DFT results

O₂Si-back-bonded Si dangling bond near the SiO₂/Si(110) interface, 1.4 Å into the amorphous SiO2 from interface 1, total charge 0, reaction: Si• + HF → Si-F + H | HSE06 (remark: one path at one site in one model; the released atom ends up bonded, not free; more than one step, with one saddle converged; not checked against measurements) | activation energy of the forward reaction: 0.21 eV | reverse activation energy: 1.32 eV
reaction Ru(MeCp)2* + O* → Ru(MeCp)* + cyclo[C(CH3)(O)CHCHCHCH]* on Ru(0001) | harmonic transition-state theory on rev-vdW-DF2 (remark: this method missed its lab check on barriers; only an estimate, as no saddle converged) | base-10 logarithm of the per-site forward rate constant in s⁻¹ at 200 °C and unit coverages: 2.6 | base-10 logarithm of the per-site forward rate constant in s⁻¹ at 300 °C and unit coverages: 4.4 | base-10 logarithm of the per-site forward rate constant in s⁻¹ at 400 °C and unit coverages: 5.7 | log10 of the reverse rate constant in s⁻¹ at 300 °C, per site at unit coverages: -2.9
gaseous HONO, name: nitrous acid | ωB97M-V//ωB97X-D3(BJ) (remark: not checked against measurements) | anion vertical detachment energy: 0.96 eV
2×1-reconstructed clean Si(001) surface at +3.0% biaxial in-plane strain, reaction 2 Bi (top layer) → Bi2(g) + a dimer vacancy (desorption of a group V dimer) at the two atoms of one dimer (bare Bi and bare Bi), in-plane supercell area 2.51 nm² | rev-vdW-DF2//r²SCAN+rVV10 (remark: not checked against measurements; its electronic state is in doubt) | reaction energy to the separated products: 5.47 eV
N DB with three Ga back bonds near the Al₂O₃/(0001) GaN interface, 1.1 Å into the GaN from interface 2, the N face, (000-1), of GaN against Al2O3, total charge 0, reaction: N• + H2 → N-H + H | HISS (remark: one path at one site in one model; the start was held apart, and is no minimum; the released atom ends up bonded, not free; not checked against measurements) | IS energy referenced to the separated reactants, neutral dangling bond and gas-phase H₂: 0.63 eV
reaction IrOBr(g) + e⁻ → IrBr(g) + O⁻(g) | B2GP-PLYP-D3(BJ)//ωB97X-D3(BJ) (remark: not checked against measurements) | reaction threshold energy from thermochemistry at 0 K: 4.10 eV
Al₀.₈₃Sc₀.₁₇N (wurtzite), Lu content 12.5% of cation sites, fully relaxed, single Al₃₄Sc₈Lu₆N₄₈ SQS, single domain | r2SCAN (remark: not checked against measurements) | elastic stiffness constant C11: 305 GPa | elastic stiffness constant C12: 146 GPa | elastic stiffness constant C13: 127 GPa | elastic stiffness constant C33: 232 GPa | elastic stiffness constant C44: 101 GPa
HfZrO4 [Pc], Ag on Hf's site, an ordered alloy, in its lowest form at each charge | HSE06 (remark: not checked against measurements) | ΔV_rel (q = -1, EF = EV): 1.4 Å3 | relaxation volume in charge state -1 with the Fermi level at the conduction band minimum: -0.3 Å3 | biaxial strain coefficient of the formation energy ((001) plane, tensile strain positive) in charge state -1, Fermi energy at the valence-band maximum: 50 meV/% | strain coefficient of the formation energy for uniaxial stress along [100], tension positive, charge state q = -1, EF = VBM: 10 meV/%
SiI₃CH₃ on the Si-terminated PtSi(011) surface (axes b < a < c) | detailed balance with unit sticking on optB88-vdW//rev-vdW-DF2 (remark: the same calculation in rev-vdW-DF2 missed its lab check on binding energies) | desorption rate constant at 200 °C, log10(k/s⁻¹): 9.2 | desorption rate constant at 300 °C, log10(k/s⁻¹): 10.5 | desorption rate constant at 400 °C, log10(k/s⁻¹): 11.5
rutile TiO₂ with 1 Ti replaced by Si in a supercell of 8 formula units, single-domain (001) film, 0% epitaxial strain, C2/m phase, parent rutile axes a ≤ b, T = 0 K, fixed strain | LDA (remark: the same calculation in r2SCAN+rVV10 missed its lab check; undoped rutile TiO2 comes out much too soft) | effective dielectric constant perpendicular to the film plane over a ±1 MV/cm field range: 118 | out-of-plane induced polarization at 1 MV/cm: 10.37 μC/cm² | stored energy density U (E = 1 MV/cm, out of plane): 5.08 J/cm³
(La, Sc) co-substituted perovskite SrTiO₃ (2 La on Sr sites and 2 Sc on Ti sites per 8 formula units), single quasirandom supercell relaxed to zero stress, Cc, pseudocubic axes ordered a ≤ b ≤ c | PBEsol (remark: not checked against measurements; its symmetry isn't settled) | lattice constant a: 3.929 angstrom | lattice constant b: 3.929 angstrom | unit-cell dimension c: 3.938 angstrom | cell volume divided by the number of formula units: 60.79 Å3 | average cation–anion–cation bond angle between linked octahedra: 163.0 deg | maximum angular distortion of the unit cell from 90°: 0.1 deg
OH-terminated a-TiO₂ (4.1 groups/nm²) following O–H* + Ru(tmm)(CO)₃(g) → O–Ru(CO)₃(tmm·H)*, reaction Ru(CO)3(tmm·H)* + H2 → Ru(CO)2(tmm·H)(H2)* + CO, in-plane cell area 1.46 nm² | HSE06-D3(BJ)//r²SCAN+rVV10 (remark: not checked against measurements; one patch of a glass that a learned potential made) | reaction energy with the products still adsorbed, referenced to the separated reactants: 0.75 eV | overall reaction energy, separated reactants to separated products: 0.97 eV | desorption energy E_des of the gas-phase product: 0.22 eV
Au₃Zr [Pmmn], r2SCAN-relaxed structure, a < c < b | PBEsol | average Fermi velocity: 5.32 ×10⁵ m/s
V_O with added H near the a-HfO₂/a-InGa₃Zn₂O₈ interface, distance from interface 1 into the amorphous InGa₃Zn₂O₈: 2.5 Å | HSE06 (remark: one site in one model; includes a wider rearrangement of the stack; a lower structure may be missing; the passivant doesn't stay bonded at the defect; not checked against measurements) | E_bind (> 0 if bound) relative to interstitial H 4.9 Å into amorphous InGa₃Zn₂O₈, EF at VBM (a-InGa₃Zn₂O₈): 0.16 eV | binding energy relative to interstitial H 4.9 Å into amorphous InGa₃Zn₂O₈, bound positive, midgap Fermi level of amorphous InGa₃Zn₂O₈: 0.16 eV
gas-phase dissociation AlMe2(SMe)⁻ → AlMe2 + SMe⁻ | ωB97M-V//ωB97X-D3(BJ) (remark: not checked against measurements) | energy of dissociation at 0 K: 2.24 eV
molybdenum [Im-3m], compressive loading in the [110] direction, uniaxial stress state | r2SCAN | minimum Christoffel stiffness over all directions and polarizations (11% strain in compression): 35.4 GPa
bare monoclinic ZrO2(-111), C atom (in C2H6N; bonded to 3 H and N; one of 2 alike) of the adsorbed product of the step Hf(NMe2)4 → Hf(NMe2)3* + NMe2*, coverage 0.75 per nm² | r²SCAN ΔSCF on r²SCAN+rVV10 geometries (remark: its lab check passed, but had no case like this; the product may have lower forms) | C 1s XPS binding energy referred to the vacuum level of the surface before adsorption and calibrated to a single measured peak: 289.78 eV
Si(100)-(2×1) surface with every surface dimer terminated by one F per atom, etch step (*Si)GeF3 + *Si-F → *Si + *Si + GeF4(g) (GeF4 leaving, with a neighbour's F; once the site has reacted with 2 F2; Ge in place of the reacting Si atom), 1.18 nm² slab cell | HSE06-D3(BJ)//r²SCAN+rVV10 (remark: r2SCAN+rVV10 missed its lab check on desorption) | reaction energy to the separated products: 2.31 eV | desorption energy of the product molecule: 0.45 eV
α-cristobalite SiO2(101) with 4.9 single silanols per nm², reaction Hf-O-H* + AlMe3 → Hf-O-AlMe2* + CH4 (next cycle's ligand exchange; following O-H* + HfCl4 → O-HfCl3* + HCl and then O-HfCl3* + H2O → O-HfCl2(OH)* + HCl and then O-HfCl2(OH)* + H2O → O-HfCl(OH)2* + HCl and then O-HfCl(OH)2* + H2O → O-Hf(OH)3* + HCl; the grafted Hf is bonded to one O and one OH of the surface), 1.63 nm² cell | RPBE//r²SCAN+rVV10 (remark: not checked against measurements) | pre-reaction adsorption energy, negative when bound: -0.48 eV | reaction energy ΔE, separated reactants → separated products: -1.58 eV | reaction energy ΔE, separated reactants → separated products, at the most favorable site found: -1.93 eV | reaction energy ΔE, separated reactants → adsorbed products (before desorption): -1.46 eV | desorption energy E_des (gaseous product): -0.12 eV
amorphous-phase InGaZnO₄, O atom (bonded to 3 In; to 3 In and 1 Zn without the defect; 3.89 Å from the defect) at interstitial H (charge -1; as a hydroxyl; nearest metals Zn at 2.4 Å, Zn at 2.5 Å, Ga at 2.5 Å, Ga at 2.5 Å and In at 2.8 Å) | r2SCAN (remark: such values missed their lab check; a learned potential made the glass; metals trap two of the electrons, and in HSE06 such forms are almost never as stable as charge +1) | ¹⁷O quadrupole coupling C_Q (eQV_zz/h): 4.06 MHz | asymmetry parameter η of the electric field gradient tensor: 0.43
gas-phase dissociative ionization e⁻ + AlMe(nPr) → AlMe⁺ + nPr + 2 e⁻ | r²SCAN-D4//ωB97X-D3(BJ) (remark: not checked against measurements) | reaction threshold energy from thermochemistry at 0 K: 9.31 eV
amorphous Ga-Zn oxide (Ga:Zn = 1:2), Zn atom (neighbours O at 2.00, 2.03 and 2.03 Å; H at 1.60 Å; nearest metal Zn at 2.79 Å; 1.6 Å from the defect) at interstitial H (charge -1; as H on metal; nearest metals Zn at 1.6 Å, Zn at 1.8 Å, Zn at 2.8 Å, Zn at 3.2 Å and Ga at 3.3 Å) | HSE06 on r²SCAN geometries (remark: such values missed their lab check; a learned potential made the glass; usually not the lowest form at this charge; includes a lasting rearrangement of the glass) | electric quadrupole interaction constant C_Q(⁶⁷Zn): 26.5 MHz | asymmetry parameter η of the electric field gradient tensor: 0.72
4H-SiC(0001) surface with each topmost Si atom capped by one OH, etch step (*C)3Si(OH) + HBr(g) → (*C)2SiBr(OH) + *CH (HBr breaking the Si-C back bond), A_cell = 0.98 nm² | r²SCAN+rVV10 (remark: on the hexagonally stacked one of this polytype's two terraces) | highest occupied level of the slab relative to the vacuum level before reaction: -5.79 eV | LUMO level of the slab before the etch step (E_vac = 0): -3.01 eV | change in surface-normal dipole per cell with products adsorbed vs. the pre-reaction surface (outward positive): -0.07 e Å
InGaZnO4 (R3m) with Nb on 25% of the Ga sites (3.1×10²¹ cm⁻³), crystal with Ga and Zn in separate layers, periodic array of neutral dopants, at the undoped r2SCAN lattice, site symmetry m, no spin-orbit coupling | r2SCAN (remark: the same calculation in HSE06 missed its lab check; another form is close in energy, and other methods may prefer it; dopant states pin the Fermi level, so the carrier count is an estimate) | m_opt,∥c (undoped host, RBA, matched electron concentration): 0.990 m0 | optical effective mass normal to c of the undoped host at the same electron density in the rigid-band approximation: 0.523 m0
a-In–Ga–Zn–O with cation ratio In:Ga:Zn = 2:1:2, O atom (bonded to 1 In and 3 Zn; 4.00 Å from the defect) at interstitial H (charge -1; as H on metal; nearest metals Zn at 1.8 Å, In at 1.9 Å, Zn at 2.4 Å, In at 3.3 Å and Zn at 3.4 Å) | LAK on r²SCAN geometries (remark: such values missed their lab check; a learned potential made the glass; usually not the lowest form at this charge) | ¹⁷O quadrupole coupling C_Q (eQV_zz/h): 1.89 MHz
AlCl on IrAl(110) with mixed Al/Ir termination, slab cell with a surface area of 1.02 nm² | RPBE//rev-vdW-DF2 (remark: not checked against measurements; the surface itself rearranges) | integral adsorption energy per adsorbate at 9.8 nm⁻² (negative if bound): -2.06 eV
Pt [Fm-3m], free-standing 0.44 nm diameter [100] nanowire, 4 atoms per repeat, 300 K, current along the wire | PBEsol (remark: not checked against measurements) | ballistic Landauer conductance: 3.97 G₀ | ballistic conductance normalised to cross-sectional area: 2.01 ×10¹⁵ S/m² | area-normalized ballistic conductance relative to bulk: 0.918 | conductivity relative to bulk at the same constant relaxation time: 0.711 | majority-spin ballistic conductance fraction G_maj/(G_maj + G_min): 50 %
HfO₂ with the monoclinic P21/c structure, Al acceptors on 6.25% of the cation sublattice, O-site vacancies (1.56%) providing charge compensation, εxx = εyy = 0% referred to the polar phase's (111) plane, this phase's own lowest-energy orientation, one SQS realization, Hf₃₀Al₂O₆₃ | r²SCAN+rVV10 (remark: not checked against measurements; the monoclinic phase is strongly distorted) | ΔE vs. polar Pca21 film: 19.3 meV per formula unit
Ni-site Cl at the [1-10] symmetric tilt Σ3 (112) grain boundary in CsCl-type NiAl, substitutional at the most open Ni site, one solute per 0.80 nm² | r2SCAN (remark: not checked against measurements) | E_seg vs. substitutional solute in bulk NiAl (E_seg < 0: segregation favored): -0.09 eV
2H-MoSe2 [P63/mmc], interstitial Cu | HSE06 | nearest-neighbour Cu–Se distance, charge state +1: 2.28 angstrom | nearest-neighbour Cu–Se distance, charge state 0: 2.27 angstrom
cobalt disilicide [Fm-3m], cubic fluorite phase, [221] tensile loading, zero lateral and shear stresses | r2SCAN | strain energy at 1% tensile strain: 0.9 meV atom⁻¹ | strain energy at 2.5% tensile strain: 5.6 meV atom⁻¹ | strain energy at 5% tensile strain: 21.8 meV atom⁻¹ | strain energy at 7.5% tensile strain: 46.3 meV atom⁻¹ | strain energy at 8.8% tensile strain: 60.0 meV atom⁻¹ | strain energy at 10% tensile strain: 73.6 meV atom⁻¹
the reaction CNH2* → CNH* + H* on Cu(111) | r²SCAN+rVV10//rev-vdW-DF2 (remark: the same calculation in rev-vdW-DF2 missed its lab check) | activation energy (Ea) relative to the adsorbed reactant state: 1.49 eV